{"formula": "initially bare TiN(100), after adsorbing 1.4 F per nm²", "case": "removal of one surface atom as TiF(g), 0.71 nm² cell", "xc": "RPBE//r2SCAN+rVV10", "remark": "not checked against measurements; an upper bound", "removal energy (at the easiest site found, with any ligands taken from the surface) [eV]": 6.90}
{"formula": "amorphous SiO2 surface bearing 4.1 OH groups per nm²", "case": "reaction O-[C8H11O2Si]* + Hf(NMe2)4 → O-Hf(NMe2)3* + [C8H11O2Si]NMe2 (Hf(NMe2)4 = tetrakis(dimethylamido)hafnium) at a full inhibitor layer of trimethoxy(phenyl)silane (bound by SiPh(OMe)3 + H* → SiC8H11O2* + CH4O; 2.1 per nm²), less one molecule per cell,, 1.45 nm² supercell", "xc": "optB88-vdW//r2SCAN+rVV10", "remark": "not checked against measurements; from a constrained structure, not a true saddle; one patch of a glass that a learned potential made; the reference layer relaxed to a lower form; the slab has a lower form", "transition-state energy (relative to the separated reactants) [eV]": -0.19, "activation barrier (from the adsorbed state) [eV]": 1.16}
{"formula": "one additional F atom incorporated in an amorphous TiN matrix", "case": "in one cell, at the highest saddle of the easiest endless path, with nearby atoms Ti 2.03, Ti 2.03, Ti 2.09, N 2.23 Å away, without zero-point energy", "xc": "r2SCAN meta-GGA", "remark": "not checked against measurements; for H in metallic glasses such barriers are mostly above the measured ones; a learned potential made the glass", "activation energy of permeation (per atom, from F2 gas) [eV]": -1.94, "activation energy of diffusion [eV]": 2.33}
{"formula": "amorphous InGaZnO4 (quenching rate = 270 K/ps) containing one interstitial O2 molecule", "case": "charge -1, as a superoxide ion, with O bonded to In at 2.25 Å, and O bonded to Zn at 2.19 Å, Zn at 2.42 Å", "xc": "r2SCAN meta-GGA", "remark": "a learned potential made the glass", "O-O bond length [Å]": 1.329, "highest harmonic wavenumber of the defect's atoms, with the host held [cm-1]": 1167, "mean Bader charge of that O [e]": -0.39}